DFT (PBEsol) gives tetragonal BaSrSbCl (space group P4/mmm) (with the lattice vectors of BaSrAsCl) a compression modulus of 49 GPa.
Measurements on TiO2 (rutile, P42/mnm) find a bulk modulus of 216 GPa (isothermal). MACE-MPA-0 (machine-learned potential) predicts that fluorite titania has a compression modulus of 234 GPa.
PET-OMat-S (machine-learned potential) gives trigonal In2GaAl3Sb6 (space group P3m1) a compression modulus of 44 GPa.
Measurements on Pt (Fm-3m) find a bulk modulus of 276.4 GPa (300 K, isothermal, reduced from shock-wave data). DFT (PBEsol) predicts that fcc platinum has a compression modulus of 290 GPa.
r2SCAN meta-GGA gives Al4SbP3 (space group P-43m) a compression modulus of 79 GPa.
DFT (PBE) predicts that Li7Au2N3 (space group R-3m) has a compression modulus of 67 GPa.
DFT (PBEsol) gives trigonal LiZnAlF6 (space group P312) (remark: doubtful) a compression modulus of 97 GPa.
MACE-MPA-0 (machine-learned potential) predicts that HfSiC2 (space group P3m1) (remark: doubtful: it relaxed to a cell whose proportions differ from the given one's by over 8%) has a compression modulus of 162 GPa.